[rev-vdW-DF2] otherwise clean Si(111)-2×2 with adatoms, band of the Ge-H stretch of GeH bonded to three Si (one mode per cell) at the reacting site before the step H* + H* → H2(g) (at an adatom and the nearest rest atom (Si-H and Ge-H)), 1.5 nm² per periodic cell: harmonic vibrational frequency = 1978 cm-1
[RPBE on r²SCAN geometries] Ge(100)-(2×1) surface with all dimers doubly occupied by Cl (one per dimer atom), one impact of a neutral 25 eV Ar atom, impinging along the normal, aimed 0.1 Å from the highest Ge, with the line 0.70 Å from an Cl atom 2.0 Å over the top and 0.10 Å from an Ge atom in the top level, surface at 0 K (remark: not checked against measurements; not converged with the k-mesh; one trajectory, not a mean): net energy change of the relaxed slab plus any departed species at rest, relative to the pristine slab and the free projectile = 5.20 eV
[HSE06 ΔSCF on r²SCAN geometries] amorphous indium gallium zinc oxide with an atomic ratio of In:Ga:Zn = 4:2:3, metal atom (of those within 4 Å) whose 1s level changes most at interstitial H (charge +1) (remark: not checked against measurements; a learned potential made the glass; some sites aren't minima in HSE06; some sites include a lasting rearrangement of the glass): 1σ spread of the In 3d core-level binding-energy shift over 10 sites where that atom is In = 0.31 eV
[PBE0-D3(BJ)//ωB97X-D3(BJ)] gas-phase reaction between SiCl(CH₃)₃ and atomic F yielding SiCl(CH₂)(CH₃)₂ and HF by abstraction: enthalpy change from reactants to products at 298 K = -135.5 kJ mol⁻¹
[r2SCAN] extra Rh atom in low-density amorphous SiO₂, charge q = 0, average of all cells (remark: the glass is a bond-switching model): atoms-in-molecules charge of Rh in the pre-migration state = -0.01 e, total magnetization at the starting point of the migration path = 1 μ_B, d_min(Rh–X), X = any atom, migration initial state = 1.95 angstrom, lattice strain energy of the amorphous network before the migration jump = 5.00 eV
[r2SCAN] chlorinated monoclinic HfO2(-111), with 2.3 terminal Cl and 6.9 bridging Cl per nm², one impact of a neutral 15 eV Ar atom, incident along the normal, aimed at a point 0.1 Å from the highest Hf atom, on a line that passes 0.10 Å from Hf at the top and 1.27 Å from O 1.5 Å below the top, slab at 0 K, at the moment of the greatest force on the projectile (remark: not checked against measurements; one trajectory, not a mean): potential energy U, with U = 0 for the slab at rest and the projectile infinitely far away = 10.37 eV
[RPBE//rev-vdW-DF2] Ru(acac)2(CO)₂* → Ru(acac)(CO)₂* + acac* step on Ru(0001) with 5.0 H per 100 Å² preadsorbed, 1.59 nm² cell, acac: acetylacetonate (remark: the search may have missed a lower arrangement of the layer; DFT didn't follow the whole path): TS energy vs. gas-phase reactant = 1.51 eV
[HSE06 on r²SCAN geometries] Zn₂SnO₄ (P₄₁₂₂), with 25% of Sn replaced by Si (3.1 × 10^21 cm^-3), periodic charge-neutral doping, pristine r2SCAN lattice constants, SOC not included (remark: not checked against measurements): doping-induced valence band edge shift (aligned at the host cores) = 0.116 eV, Bloch character retained by the valence band edge = 91 %, Si character at the top of the valence band = 0.1 %, shift of the conduction band minimum on doping, referenced to the host atomic cores = 0.104 eV, unfolded weight at the conduction band edge Ec = 99 %, silicon character of the conduction band edge = 2.7 %